Simulation summary

Q: What does LDA (VWN) give for trigonal Ga1 N2 Sb1 (space group P-3m1)?
A: The N(E) within ~0.4 eV of E_F is 0.175 states/eV per atom.

Q: What does HSE06 give for monoclinic Cu1 Mn5 Pt6 (space group C2/m) (remark: not the ground state)?
A: The N(E) within ~0.4 eV of E_F is 0.316 states/eV per atom, the spin polarization near E_F is -18.89 % and the largest single-site spin moment (m_max) is 4.320 μB.

Q: What does HSE06 give for tetragonal Hf1 O8 Ta3 (space group I4/mmm) (remark: doubtful: the cell's symmetry or starting geometry may have kept it from a lower structure)?
A: The N(E) within ~0.4 eV of E_F is 0.586 states/eV per atom.

Task: estimate the HSE06 result for CaCoIn (space group Pnma) (at 1 GPa).
Answer: N(E) within ~0.4 eV of E_F 0.594 states/eV per atom

Task: estimate the PBEsol result for hexagonal C2 Ga1 W3 (space group P6_3/mmc).
Answer: N(E) within ~0.4 eV of E_F 0.576 states/eV per atom, Hill shear modulus 113.0 GPa, polycrystalline Young's modulus (Hill) 296.1 GPa, c11 406.5 GPa, c12 193.7 GPa and c13 191.5 GPa

Task: estimate the HSE12s result for Sc2IrNi2Pt (space group C2/c).
Answer: N(E) within ~0.4 eV of E_F 0.585 states/eV per atom

Q: What does PBEsol give for tetragonal As1 Mn2 P1 Pt10 (space group I4/mmm) (no spin)?
A: The N(E) within ~0.4 eV of E_F is 1.426 states/eV per atom and the ΔE vs. FM start is 1829 meV per Mn atom.

Task: estimate the AM05 result for monoclinic Ba1 Ga2 Sr1 (space group P2_1/m).
Answer: N(E) within ~0.4 eV of E_F 0.763 states/eV per atom

Q: What does rev-vdW-DF2 give for trigonal Hf4 Se6 Sn1 Te4 (space group P3m1)?
A: The N(E) within ~0.4 eV of E_F is 0.266 states/eV per atom.

Q: What does r2SCAN give for tetragonal Fe8 Ga1 N4 (space group I4/m)?
A: The N(E) within ~0.4 eV of E_F is 0.702 states/eV per atom, the spin polarization near E_F is -28.82 % and the largest single-site spin moment (m_max) is 2.624 μB.

Task: estimate the LDA result for cubic Fe1 S4 Ti2 (space group F-43m) (+3% biaxial strain in the (111) plane).
Answer: N(E) within ~0.4 eV of E_F 0.971 states/eV per atom and largest single-site spin moment (m_max) 2.498 μB

Task: estimate the HSE06 result for trigonal Al1 Cu3 Ga1 Hf2 Ni1 (space group P3m1) (at 7.5 GPa).
Answer: N(E) within ~0.4 eV of E_F 0.284 states/eV per atom

Q: What does r2SCAN give for orthorhombic Co1 Fe4 Mn2 Ni5 (space group Pmm2)?
A: The N(E) within ~0.4 eV of E_F is 0.700 states/eV per atom, the spin polarization near E_F is -43.76 % and the largest single-site spin moment (m_max) is 3.427 μB.

Q: What does HSE06 give for trigonal Al9 Cu4 Ni2 (space group P-3m1) (at 15 GPa)?
A: The N(E) within ~0.4 eV of E_F is 0.163 states/eV per atom.

Q: What does HSE06 give for trigonal C6 Si3 Ta2 Ti1 (space group P3m1) (+3% biaxial strain in the (11-20) plane, other dimensions held) (remark: doubtful: the average over energy may be far from the value at the Fermi level itself, and can even change the other way)?
A: The N(E) within ~0.4 eV of E_F is 0.247 states/eV per atom.

Q: What does TASK give for Pd4CuAgSn2 (space group P4/nmm)?
A: The N(E) within ~0.4 eV of E_F is 0.358 states/eV per atom.

Task: estimate the r2SCAN result for orthorhombic Mn5 Sn6 (space group Immm) (on the lattice of Mn5Ga6).
Answer: N(E) within ~0.4 eV of E_F 0.619 states/eV per atom, spin polarization near E_F -30.35 % and largest single-site spin moment (m_max) 2.991 μB

Task: estimate the PBEsol result for monoclinic Bi1 In1 (space group P2/m) (P2/m order with 50% unlike pairs).
Answer: N(E) within ~0.4 eV of E_F 0.466 states/eV per atom

Task: estimate the PBEsol+D3(BJ) result for monoclinic Ge2 Li1 P3 (space group Cm).
Answer: N(E) within ~0.4 eV of E_F 0.198 states/eV per atom

Q: What does PBEsol give for orthorhombic Al6 Co6 Ti1 (space group Immm) (+2% biaxial strain in the (001) plane, other dimensions held)?
A: The N(E) within ~0.4 eV of E_F is 1.095 states/eV per atom, the spin polarization near E_F is -36.69 %, the largest single-site spin moment (m_max) is 0.772 μB, the E_strained − E_unstrained is 10.98 meV per atom and the mean in-plane stress (negative in compression) is 6.723 GPa.

Q: What does PBEsol give for tetragonal Al2 Cu1 Ga1 Ru2 (space group I4/mmm)?
A: The N(E) within ~0.4 eV of E_F is 0.436 states/eV per atom.

Q: What does GFN1-xTB (tight binding) give for monoclinic Nb2 Re1 S8 W1 (space group Pm)?
A: The N(E) within ~0.4 eV of E_F is 0.446 states/eV per atom.

Q: What does BLYP give for tetragonal Ge4 Hf1 Ta4 Ti1 Zr2 (space group P4mm)?
A: The N(E) within ~0.4 eV of E_F is 0.556 states/eV per atom.

Q: What does vdW-DF-cx give for Zr6Co4AgAu (space group I4/mmm) (+1% uniaxial strain along [001])?
A: The N(E) within ~0.4 eV of E_F is 1.144 states/eV per atom.